DFT results

Calculations on rocksalt-structured GaN with 16.7% of its cation sites taken by Be and 16.7% by Ge (no applied stress, one SQS realization with cell contents Ga32Be8Ge8N48) with r²SCAN+rVV10 yield a Q_Bader(Ga), mean of 1.76 e, a Q_Bader(Ge), mean of 2.13 e, a Q_Bader(Be), mean of 1.73 e and a Q_Bader(N), mean of -1.82 e.

Calculations on antipolar orthorhombic (Pbca) ZrO2 with Ga on 6.25% of the cation sites and V on 6.25% of the cation sites (stress-free, one quasi-random Zr28Ga2V2O64 cell) with r²SCAN+rVV10 yield a Q_Bader(Ga), mean of 2.02 e, a Q_Bader(Zr), mean of 2.69 e, a Q_Bader(V), mean of 2.34 e and a Q_Bader(O), mean of -1.31 e.

Calculations on planar-constrained hexagonal h-GaN with 12.5% of the cations replaced by Ca and 12.5% by Ge (no applied stress, one SQS realization with cell contents Ga36Ca6Ge6N48) with r²SCAN+rVV10 yield a Q_Bader(Ga), mean of 1.68 e, a Q_Bader(Ge), mean of 2.07 e, a Q_Bader(Ca), mean of 1.43 e and a Q_Bader(N), mean of -1.69 e.

With r²SCAN+rVV10, we obtain for layered hexagonal (held flat) GaN with Ca on 12.5% of the cation sites and Sn on 12.5% of the cation sites (stress-free, one quasi-random Ga36Ca6Sn6N48 cell) a Q_Bader(Ga), mean of 1.67 e, a Q_Bader(Sn), mean of 2.11 e, a Q_Bader(Ca), mean of 1.43 e and a Q_Bader(N), mean of -1.69 e.

With r²SCAN+rVV10, we obtain for planar-constrained hexagonal h-GaN with 8.33% of the cations replaced by Zn and 8.33% by Zr (epitaxially strained to the (0001) plane of the wurtzite phase at -2% biaxial strain, single Ga40Zn4Zr4N48 SQS) a Q_Bader(Ga), mean of 1.68 e, a Q_Bader(Zn), mean of 1.10 e, a Q_Bader(Zr), mean of 2.32 e and a Q_Bader(N), mean of -1.69 e.

With r²SCAN+rVV10, we obtain for rocksalt-structured GaN with 25% of its cation sites taken by Be and 25% by Hf (no applied stress, one SQS realization with cell contents Ga24Be12Hf12N48) a Q_Bader(Ga), mean of 1.69 e, a Q_Bader(Hf), mean of 2.44 e, a Q_Bader(Be), mean of 1.73 e and a Q_Bader(N), mean of -1.89 e.